DFT results

Mo(110)-(2×1) with 0.5 ML of O in threefold hollow sites, surface Mo atom (bonded to H, 2 O and 10 Mo; 1.1 Å below the adsorbate-free surface's top heavy atom) beside reacted SiH4 (split into SiH3 (on O) and H (on Mo)), surface concentration Γ = 0.89 nm⁻² / r2SCAN+rVV10 (remark: other products may be lower) / internuclear distance of the molybdenum-hydrogen bond 1.99 Å / length of the shortest molybdenum–oxygen bond 2.04 Å / largest bond length d(Mo–O) 2.22 Å / minimum bond distance r_min(Mo–Mo) 2.65 Å / max. Mo-Mo bond distance 3.20 Å